Simulation summary

* CuTi6Te2 (space group P-62m, #189): r2SCAN (remark: doubtful: the average over energy may be far from the value at the Fermi level itself, and can even change the other way) electronic DOS in a window of about ±0.2 eV centered on the Fermi energy 0.586 states/eV per atom
* zinc metagermanate ilmenite: rigid-ion Morse (force field) atomic volume 10 Å³ per atom
* AlNi4ZnP (space group P4/mmm, #123): HSE06 (remark: doubtful: it includes the strain energy of another functional's geometry) formation enthalpy -0.4 eV atom⁻¹
* CuTi5 (space group Cmmm, #65): PBEsol bulk modulus K 122 GPa